Simulation summary

## N on Si's site near the interface of pseudomorphic Si0.75Ge0.25 on Si(001), Si₀.₇₅Ge₀.₂₅ side of interface 1, d = 0.3 Å
HISS results
remark: one site in one model; the same calculation in HSE06 missed its lab check
Et − Ev (+1/0), Si₀.₇₅Ge₀.₂₅: 0.12 eV
Et − Ev (0/-1), Si₀.₇₅Ge₀.₂₅: 0.84 eV

## regular Si-Si bond with added OH near the interface of SiO2 on Si0.75Ge0.25(001) strained to Si, Si₀.₇₅Ge₀.₂₅ side of interface 1, d = 1.6 Å
HISS results
remark: one site in one model; one charge is only metastable; a lower structure may be missing; its depth differs with its charge; the same calculation in HSE06 missed its lab check
Et − Ev (+1/0), Si₀.₇₅Ge₀.₂₅: 1.53 eV